First-principles data

| crystal | space group | case | measured | theory | remark | result |
|---|---|---|---|---|---|---|
| ordered In₀.₈Ga₀.₂As | No. 44 | - | - | DFT-PBE | - | formation enthalpy -0.25 eV per atom |
| Cs₄Si₂AsP₃ | No. 8 | - | - | DFT-PBEsol | - | calculated density 3.826 g/cm^3; ⟨dNN⟩ 2.772 Å; a 15.85 Å; b-axis length 6.221 Å; c-axis length 7.441 Å; interaxial angle β in the conventional cell 116.6 deg |
| TaTiSi2 | Cmmm | (010) surface, 11.1 Å film | - | DFT (LDA) | - | WF 4.18 eV |
| Cd₈Zn₄SeS₇Te₄ | No. 1 | - | - | DFT-PBEsol | - | direction-averaged hole mass mh (harmonic mean) 0.265 m_0; ΔH_mix relative to Cd₂ZnSe₂Te (Cm) and Cd₂ZnS₂Te (Cm) -3.133 meV per atom |
| Bi2Te3-type indium sesquitelluride | No. 166 | (11-20) facet, 4.3 Å thick film | - | DFT-PBE | - | CBM depth below vacuum 4.34 eV |
| Rh₃Te₄ | No. 12 | (110) facet, 7.6 Å thick film | - | DFT-PBE | doubtful: it includes the strain energy of another functional's geometry | surface formation energy 0.54 J/m^2 |
| Ir₂PtPdSi₄ | No. 6 | - | - | DFT-PBEsol | - | a 5.421 Å; b-axis length 3.524 Å; c-axis length 6.027 Å; interaxial angle β in the conventional cell 90.10 deg |
| In₂GaSb₃ | No. 44 | - | - | DFT-PBE | - | incompressibility 39 GPa |
| MoAlB MAB phase | Cmcm | (001) surface, 7.7 Å film | - | DFT-PBEsol | - | ⟨dNN⟩ 2.141 Å; z_max − z_min of the slab's atomic positions 6.427 Å; min. internuclear distance 1.744 Å |
| Ga4AlN4P | R3m | neutral Ga vacancy (site 1 of 4), 30-atom cell | - | DFT-PBEsol | - | maximum displacement of a host atom from its unrelaxed position 0.672 Å |
| Li₂CdSnS₄ | No. 31 | As at the S position (As_S) (site 2 of 3), 1/16 substitution | - | DFT-PBE | - | total spin moment ms of the cell 1 μ_B; largest local magnetic moment (spin contribution) 0.290 μ_B |
| WSi₂ (tungsten silicide) | - | (001) film, roughly 8 angstroms thick | - | DFT-PBE | - | electronic density of states near the Fermi level (within about 0.2 eV) 0.597 states/eV per atom |
| HfTaC2 | R-3m | - | Ta0.5Hf0.5C (alloy, rock salt, Fm-3m): density = 13.6 g/cm³ (X-ray diffraction) | DFT-r2SCAN | - | a 3.208 Å; c-axis length 15.77 Å; calculated density 13.59 g/cm^3; ⟨dNN⟩ 2.258 Å; min. internuclear distance 2.245 Å |
| SnSi₁₁ | No. 115 | In at the Sn position (In_Sn), 1/4 substitution | - | DFT-PBEsol | doubtful | total spin moment ms of the cell 0.262 μ_B; largest local magnetic moment (spin contribution) 0.025 μ_B |
| β-tritin tetranitride | No. 176 | (0001) facet, 3.5 Å thick film | - | PET-MAD-S 1.6 (machine-learned potential) | - | surface formation energy 0.92 J/m^2 |
| cubic perovskite KNiF3 | Pm-3m | Fe substituting for Ni, 1 in 6 | undoped KNiF3 (cubic perovskite, Pm-3m): band gap = 6.2 eV (approximate value) | DFT-PBE | doubtful: the moment doesn't fit the electron count, so bands are partly filled on this k-mesh | calculated largest energy gap near the Fermi level 1.479 eV; calculated gap between the highest occupied and lowest unoccupied levels 0.000 eV |